Simulation summary

DFT-PBEsol gives Mg5Sn3 [P4/mmm] (same cell size and shape as Cd5Sn3) a density of states within about 0.2 eV of the Fermi level of 0.446 states/eV per atom.
rev-vdW-DF2 gives YAgPb [P63/mmc] an energy of formation of -0.4 eV per atom.